First-principles data

IrMo3RuW3 (R3, No. 146) / r2SCAN meta-GGA / average DOS within approximately ±0.4 eV of the Fermi level: 0.960 states/eV per atom
In2NiY6 (P-62m, No. 189), Lu incorporated on the Y sublattice (14-fold site), 1-in-18 replacement / rev-vdW-DF2 / average DOS within approximately ±0.4 eV of the Fermi level: 1.328 states/eV per atom
BaCu4FeLa4O13 (P4/m, No. 83), neutral Cu-on-La antisite, 46-atom simulation cell / DFT (PBEsol) / average DOS within approximately ±0.4 eV of the Fermi level: 0.304 states/eV per atom / degree of spin polarisation around EF: -18.62 % / highest spin moment of any atom: 2.724 Bohr magnetons
LaY2In6 (P6/mmm) / HSE06 hybrid DFT / average DOS within approximately ±0.4 eV of the Fermi level: 0.370 states/eV per atom
C4Ta7W (Pm, No. 6), neutral vacancy on the Ta sublattice (site 3 of 7), 24-atom simulation cell / HSE06 hybrid DFT / average DOS within approximately ±0.4 eV of the Fermi level: 0.271 states/eV per atom
Ba2Pd6SnP (R-3m), neutral Pd vacancy, 30-atom cell / r2SCAN meta-GGA (remark: doubtful: the average over energy may be far from the value at the Fermi level itself, and can even change the other way) / average DOS within approximately ±0.4 eV of the Fermi level: 0.378 states/eV per atom
C3Hf6N4Zr (C2/m, No. 12), neutral vacancy on the N sublattice (next to 3 Hf and 3 Zr), 42-atom simulation cell / DFT (PBEsol) / average DOS within approximately ±0.4 eV of the Fermi level: 0.231 states/eV per atom
BFe4Lu (P6/mmm, No. 191), P incorporated on the B sublattice, 1-in-6 replacement / r2SCAN meta-GGA / average DOS within approximately ±0.4 eV of the Fermi level: 0.479 states/eV per atom / degree of spin polarisation around EF: -28.22 % / net spin magnetic moment per cell: 51.35 Bohr magnetons / highest spin moment of any atom: 2.811 Bohr magnetons